First-principles data

Within HSE, the lanthanum–lanthanum complex (La_Zr–La_Zr) in HfZrO4 [Pc] (polar orthorhombic phase, Hf and Zr in alternate (001) planes, charge -1, spin 1/2, about C1 symmetry, nucleus: La with 8 O at 2.23 to 2.97 Å, part of the defect, 5.79 Å from the atom with the most spin) (remark: this charge is never the stable one; the isotropic part lacks core polarization) is found to have a smallest-magnitude principal value of the ¹³⁹La hyperfine tensor of -0.21 MHz, a middle eigenvalue of the ¹³⁹La hyperfine interaction tensor (ordered by absolute value) of -0.54 MHz and a largest-magnitude principal value of the ¹³⁹La hyperfine tensor of -0.57 MHz.
The reaction Al-O + HBr → Al-Br + H-O of one molecule with one Al-O bond in Al3O3N in non-crystalline form (minimum encountered when sampling such bonds) was studied in rev-vdW-DF2 on r2SCAN+rVV10 geometries (remark: the same calculation in r2SCAN+rVV10 missed its lab check on reaction energies; a learned potential made the glass; the search is unsure in glasses with a metal), where its overall reaction energy from the free gas molecule and guest-free glass to the product (negative if downhill) equals 1.19 eV.
boron-assisted abstraction MoBr4* + B* → MoBr3* + BBr* on Mo(110) precovered with 23.2 B per nm² (cell cross-section 1.12 nm^2) was studied in optB88-vdW//rev-vdW-DF2 (remark: the same calculation in rev-vdW-DF2 missed its lab check on clean surfaces' barriers; the path may rise further; only an estimate, as no saddle converged), where its E_act vs. separately adsorbed reactants equals 0.60 eV.
Within HSE06 (relaxed in HSE06), H interstitial in an amorphous In-Ti mixed oxide (In:Ti = 5:1 by moles of metal) (site average) (remark: a learned potential made the glass; not checked against measurements; only 6 of 18 sites gave a value) is found to have a minimum one-step migration barrier of H from a metal cation to a lattice oxygen, giving OH, in the -1 charge state of 0.98 eV.
(benzene)(1,3-cyclohexadiene)ruthenium adsorbed on Ru(0001), with a quarter layer of O in hcp hollows (2×2) (non-dissociative adsorption, θ = 0.99 nm⁻²) was studied in rev-vdW-DF2 (remark: partly dissociated, with a bond stretched by over 18%; at best metastable, as a reacted form is lower in r2SCAN+rVV10), where its shortest bond from adsorbed Ru to substrate Ru equals 2.58 angstrom.
Within r²SCAN, an O atom (bonded to 1 In, 1 Ga and 2 Zn; 2.81 Å from the defect) at an O vacancy holding one H (charge +1; as H on metal; the missing O was bonded to 2 Ga and 1 Zn; nearest metals Ga at 1.8 Å, Ga at 1.9 Å, Zn at 2.2 Å, Ga at 2.9 Å and Zn at 3.4 Å) in non-crystalline In–Ga–Zn oxide with [In]:[Ga]:[Zn] = 1:3:2 (remark: such values missed their lab check; a learned potential made the glass) is found to have an oxygen-17 quadrupolar coupling C_Q of 3.50 MHz and an electric-field-gradient (EFG) asymmetry η of 0.72.
An In atom (neighbours O at 2.08, 2.11, 2.14, 2.17 and 2.20 Å; nearest metal Zn at 3.06 Å; 4.86 Å from the defect) at an O vacancy with one H 2.7 Å away (charge 0; as H on metal; the missing O was bonded to 2 In and 2 Zn; the metals nearest to the vacant site are In at 2.0 Å, Zn at 2.0 Å, In at 2.2 Å, Zn at 2.7 Å and Ga at 3.6 Å) in amorphous In-Ga-Zn oxide (In:Ga:Zn = 5:1:6) was studied in LAK on r2SCAN geometries (remark: a learned potential made the glass; this form is never the stable one in HSE06), where its s-channel spin population in the atom's projector augmented-wave sphere equals 0.001 electrons, its p-electron spin moment of the atom within its PAW sphere equals 0.001 electrons and its d-orbital spin population in the atom's PAW sphere equals 0.000 electrons.
Sn_5 cluster on the clean TiC(100) surface (lowest-energy structure lying parallel to the surface) was studied in r2SCAN+rVV10, where its shortest Sn-Sn distance in the cluster equals 2.97 angstrom, its min. distance to a surface carbon atom equals 2.22 angstrom, its Σq_Bader over the cluster atoms equals 1.04 e, its total Hirshfeld spin moment of the cluster equals 0.0 μ_B and its E_adh, frozen free-cluster reference (positive = bound) equals 10.07 eV.
The band of the O-H stretch of OH bonded to Si (one mode per cell) at the reacting site before the step O-MoOCl3* + H → O-MoOCl2* + HCl (earlier: MoOCl4 binds at O-H and loses Cl as HCl) on OH-terminated α-cristobalite SiO2(101) with 4.9 single Si-OH groups per nm² (supercell cross-section 1.6 nm²) was studied in rev-vdW-DF2, where its mean bond length ⟨r⟩ of the stretching bonds equals 0.973 angstrom.
Within r2SCAN ΔSCF on r2SCAN+rVV10 geometries, a C atom (bonded to 3 H and O; one of 4 alike) of intact adsorbed Ti(OMe)4 on pristine Cu(111) (surface coverage 1.14 nm⁻²) (remark: not checked against measurements) is found to have an initial-state part of the C 1s shift (relative to C bonded to 3 H and O in gaseous Ti(OMe)4, after adding the adsorbate-free surface's work function) of 1.34 eV.
Within RPBE//rev-vdW-DF2, the dissociation of adsorbed H2 into 2 adsorbed H on Si-terminated NiSi2(111) precovered with Si at 13.0 atoms/nm² (cell cross-section 1.15 nm^2) (remark: the surface itself rearranges; it binds differently on the clean surface) is found to have an E_TS(covered) − E_TS(clean), both relative to the gas phase of -0.15 eV.
An O atom (of a hydroxyl; neighbours Zn at 2.08 Å (which has 4 O), In at 2.17 Å (6 O), Zn at 2.21 Å (6 O); H at 0.972 Å; 0.97 Å from the defect) at interstitial H (charge +1; as a hydroxyl; nearest metals Zn at 2.5 Å, In at 2.6 Å, Zn at 2.7 Å, Ga at 2.9 Å and Zn at 2.9 Å) in non-crystalline In–Ga–Zn oxide with [In]:[Ga]:[Zn] = 2:1:1 (1 eV broadening, energies calibrated against the measured ZnO peak) was studied in r2SCAN with a full core hole (remark: such values missed their lab check; a learned potential made the glass; includes a lasting rearrangement of the glass), where its oxygen K-edge photoabsorption onset (defined by σ reaching 0.25 Mb) equals 533.64 eV, its absorption-weighted mean photon energy ⟨E⟩ at the O K edge from 528 to 548 eV equals 538.97 eV and its E_peak of the O K-edge absorption (single peak) equals 536.3 eV.
Within binary-encounter-Bethe (BEB) theory on G0W0 levels//ωB97X-D3(BJ), gaseous Co(OAc)2 (name: bis(acetato)cobalt) (remark: not checked against measurements) is found to have an ionization rate constant K_iz for Maxwellian electrons at T_e = 2 eV of 2.2e-16 m³/s, an ionization rate constant K_iz for Maxwellian electrons at T_e = 3 eV of 2.2e-15 m³/s, an ionization rate constant K_iz for Maxwellian electrons at T_e = 5 eV of 1.7e-14 m³/s and an ionization rate constant K_iz for Maxwellian electrons at T_e = 10 eV of 1e-13 m³/s.
Within optB88-vdW on rev-vdW-DF2 geometries, an ordered monolayer of the sulfonic acid C4H10O3S (R-SO3H → RSO3* + ½ H2, R = butyl) on bare Ag(111) (3.47 molecules per nm², 1 per cell) (remark: not checked against measurements; noisy by about 0.05 eV) is found to have a work function Φ of the uncoated substrate of 4.82 eV.
Within GGA-PBEsol, the solute Mo on the (111) surface of Rh [Fm-3m] (unreconstructed, with the B step (close-packed, with a triangular microfacet), on the vicinal (332) surface with terraces 12.3 Å wide, one Mo per 8.0 Å of step) (remark: the same calculation in r2SCAN+rVV10 missed its lab check) is found to have a step-edge binding energy E_b (most favourable terrace site to most favourable step site, positive for attraction to the step) of 0.45 eV, a step energy change Δβ per unit length (Mo moved from terrace to step) of -56 meV/Å, a log10 of the step-to-terrace site occupancy ratio (most stable site of each, dilute Boltzmann estimate at 25 °C) of 7.6, a log10 of the step-to-terrace site occupancy ratio (most stable site of each, dilute Boltzmann estimate at 200 °C) of 4.8 and a log10 of the step-to-terrace site occupancy ratio (most stable site of each, dilute Boltzmann estimate at 400 °C) of 3.3.
Within PBEsol ΔSCF on r2SCAN geometries, the nitrogen–vacancy complex (N_P–V_P) in zinc-blende InP [F-43m] (charge +1, atom: N with 4 In at 2.18 to 2.28 Å, part of the defect) (remark: such values missed their lab check; one k-point can split like atoms by about 0.3 eV) is found to have a N 1s binding energy minus that of nitrogen substituting for phosphorus in charge state 0 of 0.33 eV.
Within DD-RSH-CAM + a hydrogenic model with r2SCAN's band mass, copper in an interstitial position in tetragonal Zn2SnO4 [P4122] (remark: a lower state may be missing; less sure for a partly filled d or f shell; the host's gap may be too wide; this method missed its lab check) is found to have a donor level (1+/0) above E_v of 4.75 eV and a donor level (1+/0) below E_c of 0.03 eV.
Within HSE, Mg on Ga's site next to Mg on Ga's site in beta-Ga2O3 [C2/m] (charge 0, spin 1, on the Ga site with 4 O at a mean 1.84 Å and the Ga site with 6 O at a mean 2.00 Å, about C1 symmetry) is found to have a total gallium spin population of -0.04 electrons, a total magnesium spin population of -0.01 electrons and a total oxygen spin population of 2.05 electrons.
a missing Si atom close to the Si2N2O/Si(001) heterointerface (0.9 Å deep in the Si from interface 1, site with 2 N and 2 Si bonds) was studied in r²SCAN (remark: one site in one model; a nearby site is lower; a lower state of another sort isn't counted; includes a wider rearrangement of the stack; the carrier is trapped on other atoms nearby; its rebonding leaves an atom further out short of a bond; not converged with the cell's size; the same calculation in HSE06 missed its lab check), where its effective electron correlation energy, U_eff, of the defect in charge state -2 equals 0.46 eV.
interstitial F in a stack of amorphous SiO2 between TaN(001) electrodes with 4.0 more O per nm² (1.7 Å from the electrode's outer plane at interface 1, 8.0×10¹³ per cm²) was studied in GGA-PBEsol (remark: one site in one model; not checked against measurements), where its defect formation energy for electrons exchanged with the electrode Fermi level, with respect to F2 molecules equals -3.94 eV.
Within r2SCAN on HSE06 geometries, the nitrogen–vacancy complex (N_O–V_Y) in cubic Y2O3 (charge +1, spin 1/2, on the Y site with 6 O at a mean 2.28 Å, about C1 symmetry, nucleus: N with 2 O at 1.36 Å and 2 Y at 2.87 to 2.94 Å, part of the defect and with the most spin) (remark: in a test radical the isotropic part was over 25% off the all-electron value) is found to have an isotropic ¹⁴N hfcc of 60.2 MHz and a ¹⁴N anisotropic hyperfine constant b (A∥ = a + 2b) of 39.2 MHz.
Within RPBE//r2SCAN+rVV10, the ligand transfer Cl* + Al(CH3)3 → CH3* + AlCl(CH3)2, which hands CH3 to a top Co atom (originally bonded to 5 Cl) on CoCl2(10-14) (1.49 nm^2 surface supercell) (remark: not checked against measurements) is found to have a reactant adsorption energy before reaction (negative means binding) of 0.18 eV and a reaction energy from the separated reactants to the separated products of 0.47 eV.
Within optB86b-vdW, 2L In2S3 (α-In2Se3 type, fourfold sides inward, AcBbA BcCaB) (under 8 GPa of vertical compressive stress, atomic planes lettered upward, capitals mark anions) (remark: not checked against measurements; a layer's own planes slip at some shifts, so it may keep its form only by symmetry) is found to have a calculated energy gap of 1.0 eV.
Within PBE0-D3(BJ)/SMD//B3LYP-D4 with no outer waters, the aqueous half-reaction [VOF(OH)2] + 2 H2O + H⁺ + e⁻ ⇌ [VOF(OH)(H2O)3] (remark: the same calculation in ωB97M-V/SMD missed its lab check; the method's mean absolute error on like measurements is 0.38 V) is found to have an E°_red (vs. SHE) of 0.40 V.
Within r2SCAN with semicore states, a Ga atom (bonded to 4 O at 1.83 to 1.88 Å) in Ga-Zn-O in the amorphous phase (Ga:Zn at. ratio 2:1) (no defects, quench #5) (remark: such values missed their lab check; a learned potential made the glass) is found to have a ⁷¹Ga quadrupole coupling constant (C_Q) of 10.9 MHz.
Random substitution of aluminum by fluorine in cubic Al [Fm-3m] (12.0 defects per 100 lattice sites) was studied in r2SCAN on PBEsol geometries (remark: the lattice partly rebuilt itself on relaxing), where its g(E_F), electronic density of states per atom at the Fermi level equals 0.34 states/(eV atom).
Within DD-r2SCAN, rhenium incorporated on the zinc sublattice in B4 ZnO (M_tot = 1 μ_B at q = +4, M_tot = 2 μ_B at q = +3) (remark: an unsure charge correction; such values missed their lab check) is found to have an emission linewidth at 0 K for electron capture by the +4 charge state of 0.47 eV.
wurtzite Al0.75Sc0.25N with Zn on 4.17% of the cation sites and Hf on 4.17% of the cation sites (stress-free, one quasi-random Al32Sc12Hf2Zn2N48 cell, uniform polarization reversal through the layered hexagonal structure) was studied in r2SCAN+rVV10 (remark: this method missed its lab check; real films switch at far lower fields), where its ideal coercive field from the steepest point of the switching energy profile, forward equals 14.0 MV/cm and its ideal coercive field from the steepest point of the switching energy profile, backward equals 13.2 MV/cm.
Within r²SCAN, scandium incorporated on the zinc sublattice in zinc-blende ZnSe [F-43m] is found to have an unpaired electron number in the q = +1 state of 0.0 and an unpaired electron number in the q = 0 state of 1.
Within r2SCAN+rVV10, SiMe3Cl adsorbed on AlN(0001), with three F for every four top Al atoms (non-dissociative adsorption, θ = 1.00 nm⁻²) (remark: the slab has an unscreened polarization field; at best metastable, as a reacted form is lower in r2SCAN+rVV10; a bond of the surface opens) is found to have a shortest C_ads–Al_surf bond distance of 2.35 angstrom, a shortest Cl_ads–Al_surf bond distance of 2.33 angstrom, a maximum adsorption-induced Si–Cl bond length change of 0.067 angstrom, a maximum adsorption-induced Si–C bond length change of -0.023 angstrom and a maximum adsorption-induced C–H bond length change of 0.015 angstrom.
Within BEEF-vdW on rev-vdW-DF2 geometries, an ordered monolayer of the phosphonic acid C4H11O3P (R-PO(OH)2 → RPO3H* + ½ H2, R = butyl) on unfunctionalized NiAl(110) (remark: not checked against measurements; a small difference, which magnifies errors) is found to have a reaction energy ΔE_r per molecule inserted into the monolayer (from 3.46 to 4.33 molecules/nm², negative if downhill) of -2.5 eV.
Within harmonic transition-state theory on optB88-vdW//rev-vdW-DF2, the reaction vtms* → Si(CH3)2(CHCH2)* + CH3* on Al/Cu-terminated θ-CuAl2(101) (vtms: vinyltrimethylsilane, SiC5H12) (remark: the same calculation in rev-vdW-DF2 missed its lab check on barriers) is found to have a log10 of the rate constant of the forward reaction in s⁻¹ at 200 °C of -3.2, a log10 of the rate constant of the forward reaction in s⁻¹ at 300 °C of -0.3, a log10 of the rate constant of the forward reaction in s⁻¹ at 400 °C of 1.7, a log10 of the reverse rate constant in s⁻¹ at 300 °C, per site at unit coverages of 1.3 and a log10 γ at 300 °C, γ = reaction probability per gas-surface collision of -10.0.